DFT results

## fcc Cu, diffusion of copper-site gold via copper vacancies, path: the lowest for long-range travel
RPBE results
remark: a rival form or path lies close; the same calculation in PBEsol missed its lab check
minimum eigenvalue of ΔP_ij = P_ij(saddle) − ⟨P_ij(ground state)⟩, averaged over orientations, P being the elastic dipole tensor (positive for expansion): -2.5 eV
middle eigenvalue of ΔP = P_saddle − ⟨P_ground state⟩, with ⟨ ⟩ the average over orientations (positive for lattice expansion): 0.7 eV
highest principal value of the activation elastic dipole tensor (saddle point minus orientation-averaged ground state, positive for expansion): 4.9 eV

## Li₂Si in R3̄m, No. 166, r2SCAN structure
HSE06 + Boltzmann transport with a constant mean free path results
remark: the same calculation in r2SCAN missed its lab check; so anisotropic that a polycrystal's value can lie far from the mean
ordinary Hall coefficient R_0 at 295 K in a weak field parallel to a (negative for electron-like carriers): -4.07 ×10⁻¹⁰ m³/C
ordinary part of the weak-field Hall coefficient at 295 K for H//c (R_H < 0 if electron-like): -1.97 ×10⁻¹⁰ m³/C
direction-averaged ordinary low-field Hall coefficient R_H at 295 K (negative for electrons): -3.37 ×10⁻¹⁰ m³/C

## Mo in Im3̄m, No. 229
PBEsol + non-self-consistent spin-orbit coupling on rescaled r2SCAN geometries results
remark: not checked against measurements
bulk ballistic conductance per unit area along [011] at 300 K: 1.22 ×10¹⁵ S/m²

## layered perovskite Sr₃Ti₂O₇ (Ruddlesden-Popper) with 1 Al and 1 Nb in place of Ti for every 2 formula units, lowest arrangement found, stress-free, space group Amm2, the ideal Ruddlesden-Popper cell's axes a ≤ b
DFT-LDA results
remark: the same calculation in PBEsol on the r2SCAN+rVV10 structure missed its lab check
electronic contribution to the permittivity along a: 5.01
electronic dielectric constant ε_∞ along b: 5.01
high-frequency dielectric constant along c: 4.79